crystal  system  theory  remark  result
gaseous Ta(OMe)2  name: dimethoxotantalum  CCSD(T)//ωB97X-D3(BJ)  not checked against measurements; a ground state's spin is unsure  vertical ionisation energy (VIE) 6.82 eV; IP_ad 6.67 eV; vertical electron affinity 0.25 eV; EA_ad 0.36 eV; negative-ion vertical detachment energy 0.45 eV
short-circuited CoSi$_2$/o-Hf$_{0.5}$Zr$_{0.5}$O$_2$/CoSi$_2$ heterostructure (polar Pca2_1 phase, Co-terminated electrodes, all layers (001)-oriented)  8 cation planes thick, ordered alloy, fluorite-type CoSi2 strained to fit the film, abrupt single-domain model, polarization counted from cubic fluorite, at the interface that the polarization points away from  r²SCAN+rVV10  not checked against measurements; the electrode is strained by up to 5.1%  2D density of Zr(film)···Co(electrode) close contacts 11.4 per nm²; shortest distance from a film zirconium atom to an electrode cobalt atom 3.24 Å; average Zr(film)–Co(electrode) contact distance 3.45 Å